Computed values

compound & space group & case & functional & remark & result \\
\hline
single Sr atom on suspended single-layer InSe with one V_Se in the top face & - & - & HSE06+rVV10 on r2SCAN+rVV10 geometries & the same calculation in r2SCAN+rVV10 missed its lab check; a lower state that displaces an atom of the sheet isn't counted & E$_{sheet}$ + E$_{free}$ atom − E$_{sheet}$+atom at the most stable site 3.08 eV; most favorable site energy, adatom on the perfect sheet as reference -1.83 eV \\
Si(100)-(2×1), with one H on each dimer atom & - & band of the symmetric stretch of H bonded to two B (the lower in wavenumber of 2 such; one mode per cell) at the reacting site after the step Si-H* + B2H6 → Si-B2H5* + H2, 1.2 nm² cell & GGA-PBEsol & not checked against measurements; the product may have lower forms; rough, from few k-points & infrared intensity per cell, sum of the two in-plane polarizations 20 km/mol \\
the reaction SiBr* + H* → HBr* + Si* on W(110) & - & - & rev-vdW-DF2 & this method missed its lab check; only an estimate, as no saddle converged & reaction barrier referenced to the separately adsorbed reactants 2.24 eV \\
hafnon (hafnium silicate) & - & complex formed by an oxygen-site vacancy and interstitial hydrogen, charge -3, atom: Hf with 1 H at 1.87 Å, 6 O at 2.21 to 2.73 Å, 1 Si at 2.52 Å and 1 Hf at 3.05 Å, 1.5 Å from the defect & r2SCAN ΔSCF & such values missed their lab check, which had only other elements; the frozen core may make Hf's shifts 10 to 20% too large & Hf 4f core-level shift relative to the perfect crystal -4.01 eV; initial-state term of ΔE$_{B}$(Hf 4f) (defective minus perfect crystal) -3.20 eV; ΔE$_{B}$(Hf 4f) due to final-state effects (vs. the pristine host) -0.81 eV \\
low quartz (silica) & - & complex formed by a sulfur atom occupying an oxygen lattice site and a tin atom occupying a silicon lattice site, charge +3, spin 1/2, about C1 symmetry, nucleus: O with 1 S at 1.55 Å and 1 Si at 1.75 Å, 1.55 Å from the atom with the most spin & r2SCAN on HSE06 geometries & - & C$_{Q}$(¹⁷O) -8.01 MHz; atomic spin population (Voronoi partitioning) 0.146 electrons \\
aqueous [RhCl4(H2O)2]⁻ & - & octahedral, singlet & B3LYP-D4/C-PCM with no outer waters & - & highest ν$_{harm}$ 3783 cm⁻¹ \\
ordered Mg$_{0.25}$Zn$_{0.75}$Se & P$\bar{4}$3m, no. 215 & tungsten atom occupying a magnesium lattice site, ordered alloy & r²SCAN & this charge state isn't settled & r$_{min}$(W–Se), charge state q = +1 2.49 Å; displacement of W from the lattice site in charge state +1 0.15 Å; r$_{min}$(W–Se), charge state q = 0 2.54 Å; displacement of W from the lattice site in charge state 0 0.01 Å \\
amorphous indium gallium zinc oxide with an atomic ratio of In:Ga:Zn = 3:1:2 & - & Zn atom (neighbours O at 1.91, 1.92, 2.00 and 2.03 Å; nearest metal Ga at 2.77 Å; 3.78 Å from the defect) at interstitial H (charge +1; as a hydroxyl; nearest metals Ga at 2.3 Å, In at 2.7 Å, In at 2.7 Å, In at 2.9 Å and In at 2.9 Å) & HSE06 on r2SCAN geometries & such values missed their lab check; a learned potential made the glass; includes a lasting rearrangement of the glass; the sign means little, as η is near 1 & C_Q (e²qQ/h) of ⁶⁷Zn -23.7 MHz; quadrupole asymmetry parameter η 0.95 \\
3C-silicon carbide & F$\bar{4}$3m, no. 216 & silver atom occupying a silicon lattice site, total magnetization (μB): 3 for q = 0, 2 for q = -1 & HSE & the spin is unsure; from an extrapolated curve; such barriers missed their lab check, and real ones can be far lower & classical electron capture barrier at charge 0 from the configuration coordinate diagram 0.13 eV \\
SiCl$_{2}$CH$_{3}$ surface species on C54-TiSi$_{2}$(131) with Si and Ti in the outermost layer (axis lengths a < b < c) & - & - & RPBE//rev-vdW-DF2 & the same calculation in rev-vdW-DF2 missed its lab check; some starts fell apart, so it may be short-lived & reaction energy of formation from gaseous CH$_{4}$, SiH$_{4}$, HCl and H$_{2}$ -2.09 eV \\
octafluorocyclobutane adsorbed on bare hexagonal La2O3(0001) & - & associative (non-dissociative) adsorption at 0.83 nm⁻² & r2SCAN+rVV10 & not checked against measurements & adsorbate binding energy E$_{b}$ (more negative = stronger binding) -0.59 eV \\
monoclinic (P21/c) HfO2 with Y on 6.25% of the cation sites and compensating vacancies on 1.56% of the O sites & - & clamped to the polar phase's (001) plane at -3% biaxial strain, in its own lowest orientation, one quasi-random Hf30Y2O63 cell & r2SCAN+rVV10 & not checked against measurements & total energy relative to the ferroelectric orthorhombic (Pca2_1) film -22.7 meV per formula unit \\
amorphous In-Zn-O with In:Zn = 2:1 & - & O atom (bonded to 4 In at 2.09 to 2.35 Å) (the higher in coupling of 2 such), melt-quench model no. 7, without defects & LAK on r2SCAN geometries & such values missed their lab check; a learned potential made the glass & oxygen-17 quadrupolar coupling C_Q 2.18 MHz \\
zinc-blende Si$_{0.5}$Ge$_{0.5}$ & - & cadmium atom occupying a silicon lattice site, an ordered alloy, charge 0, spin 1, about C3v symmetry, nucleus: Si with 4 Ge at 2.40 Å, 5.96 Å from the atom with the most spin, mean of 6 alike & PBEsol on HSE06 geometries & the ground state is unsure; probably depends on the cell's size; the isotropic part lacks core polarization & isotropic ²⁹Si hyperfine parameter A$_{iso}$ -2.99 MHz; A$_{dip}$(²⁹Si) (A∥ = A$_{iso}$ + 2A_dip) -1.18 MHz \\
amorphous InGaZnO$_{4}$ & - & In atom (neighbours O at 2.08, 2.12, 2.15 and 2.16 Å; nearest metal Zn at 3.12 Å; 2.91 Å from the defect) with the most spin in its sphere at an O vacancy holding one H (charge 0; as H on metal; the missing O was bonded to 3 In; nearest metals In at 2.0 Å, In at 2.2 Å, In at 2.3 Å, Zn at 3.1 Å and In at 3.1 Å) & HSE06 on r2SCAN geometries & a learned potential made the glass; the structure isn't a minimum in HSE06; it may ionize in a larger cell; this form is never the stable one in HSE06 & s-orbital spin population in the atom's PAW sphere 0.090 electrons; α minus β p-electron population in the atom's PAW sphere 0.064 electrons; d contribution to the atomic spin moment inside the PAW sphere 0.009 electrons \\
amorphous C$_{96}$H$_{54}$ (a-C:H, [H] = 36 at.%) & - & reaction C=C + NH3 → C(NH2)-CH of one molecule with one C=C bond, at one 1.36 Å bond picked for a low transition state, with the attacked C bonded to 3 C, and the double bond's other C to 3 C at angles of 117° and 124° to the bond & r2SCAN on r2SCAN+rVV10 geometries & not checked against measurements; the glass is a bond-switching model & E(pre-reaction complex) − E(empty glass) − E(free molecule) 0.89 eV \\
gaseous Cu(nacnac)(N2) & - & name: (N,N'-dimethyl-2,4-pentanediiminato)(dinitrogen)copper & G0W0@ωB97X-D3(BJ)//ωB97X-D3(BJ) & not checked against measurements & negative of the energy of occupied level 13 relative to vacuum, counted from the highest, degenerate levels grouped 13.6 eV; negative of the energy of occupied level 14 relative to vacuum, counted from the highest, degenerate levels grouped 13.7 eV; negative of the energy of occupied level 15 relative to vacuum, counted from the highest, degenerate levels grouped 14.2 eV; negative of the energy of occupied level 16 relative to vacuum, counted from the highest, degenerate levels grouped 14.4 eV; negative of the energy of occupied level 17 relative to vacuum, counted from the highest, degenerate levels grouped 15.0 eV; negative of the energy of occupied level 18 relative to vacuum, counted from the highest, degenerate levels grouped 15.5 eV \\
amorphous indium gallium zinc oxide with an atomic ratio of In:Ga:Zn = 1:4:1 & - & Ga atom (bonded to 4 O at 1.78 to 1.87 Å) (the higher in coupling of 2 such), melt-quench model no. 5, without defects & LAK on r2SCAN geometries & such values missed their lab check; a learned potential made the glass & ⁷¹Ga C_Q -20.9 MHz \\
monoclinic HfO$_{2}$($\bar{1}$11) fluorinated to 18.3 F atoms/nm² & - & surface Hf atom (bonded to 3 O and 4 F, and to F of the adsorbate; 2.2 Å below the adsorbate-free surface's top heavy atom) beside intact adsorbed SiF4, surface concentration Γ = 0.76 nm⁻² & PBEsol ΔSCF on r2SCAN+rVV10 geometries & its lab check passed, but had no case like this; the surface is metastable, as it has a lower form; less sure for a transition metal in a compound & ΔBE(Hf 4f7/2) vs. the substrate peak 1.05 eV \\
amorphous In-Ga oxide (In:Ga = 2:1) & - & O atom (bonded to 4 In at 2.07 to 2.46 Å), defect-free, quenched sample 7 & LAK on r2SCAN geometries & such values missed their lab check; a learned potential made the glass & oxygen-17 quadrupolar coupling C_Q 1.90 MHz \\
H⁺ release from [Sn(NH$_{2}$OH)(H$_{2}$O)$_{4}$]²⁺ yielding [Sn(NH$_{2}$OH)(OH)(H$_{2}$O)$_{2}$]⁺ + H$_{2}$O in water & - & ligand, in any protonation state: hydroxylamine & ωB97M-V/SMD//B3LYP-D4 with 12 explicit outer waters plus a DLPNO-CCSD(T) correction found without them & the same calculation in ωB97M-V/SMD missed its lab check; the method's mean absolute error on like measurements is 1.9 log units & acid dissociation constant (pKa) at 25 °C 0.8 \\
a 3-atom Sn cluster on θ-TaN(0001), with a full layer of NH in the places of the next N & - & unreacted with the surface & GGA-PBEsol & the same calculation in r2SCAN+rVV10 missed its lab check; an idealized termination & heaped or upright minus flat-lying energy difference 0.21 eV \\
4H-SiC:Pb (P63mc, [Pb] = 1.3×10²¹ cm⁻³, 2.78% of Si sites) & - & r2SCAN cell dimensions of the dopant-free crystal, periodic neutral dopants, h site 4-fold coordinated by C, local point group 3m, spin-orbit effects excluded & LAK on r2SCAN geometries & not checked against measurements & theoretical E$_{g}$ (undoped host) 3.008 eV \\
the aqueous oxidation of the Si-Si bond of SiH2(SiH3)-SiH3 (a cluster model of silicon) by HO2⁻ & - & 1 further explicit water, etchant at 1 mol/L, multistep oxidation & ωB97M-V/SMD//B3LYP-D4 & this method missed its lab check; with so few waters the separated reactants lie too high, so the etchant seems too reactive & Gibbs energy change ΔG for forming the prereaction complex from the separated reactants at 25 °C 23.7 kJ/mol; Gibbs free energy of the first transition state (Si-O bond formation) relative to the separated reactants at 25 °C 26.5 kJ/mol; ΔG of the pre-cleavage intermediate measured from the separated reactants at 25 °C 8.4 kJ/mol; Gibbs free energy change from the free reactants to the second transition state (Si–O bond forms as the Si–Si and O–O bonds break) at 25 °C 36.5 kJ/mol; ΔG(separated reactants → product complex) at 25 °C -498.1 kJ/mol \\